HISS gives the (001) surface of BaCuSi (space group P213) (13.1 Å film) a work function of 2.94 eV. r²SCAN+SOC gives Te substituting for B (site 2 of 3) in hP12-WB2 (space group P63/mmc) (1 in 32) a substitutional energy of 10.37 eV. HSEsol predicts that a (110) film of LaCN2F (about 13 Å thick (on the ordered crystal's own axes)) has a conduction band minimum below the vacuum level of 2.02 eV. PBEsol+D3 predicts that Cd5SSe3Te (11-20) (space group R3m) (4.3 Å thick) (remark: doubtful: it includes the strain energy of another functional's geometry) has a specific surface energy of 0.45 J/m². HSEsol gives a (11-20) film of Pt7Ni2 (about 7 Å thick ({211} on the underlying cubic axes), with Pd for the outermost Pt) a net magnetization of 0.59 Bohr magnetons per atom. DD-RSH-CAM gives a neutral Se vacancy in YTlSeTe (space group P-6m2) (32-atom cell) a calculated E_LUMO − E_HOMO of 0.776 eV. r²SCAN+D3(BJ) predicts that Hf2ZrNbN4 (11-20) (space group R-3m) (6.3 Å thick) has a density of states N(E) averaged over approximately E_F ± 0.2 eV of 0.499 states/eV per atom. DFT-HSE06 gives CuZn3Ga (0 1 0) (space group Cmcm) (5.7 Å thick) (remark: doubtful: it includes the strain energy of another functional's geometry) a specific surface energy of 0.91 J/m².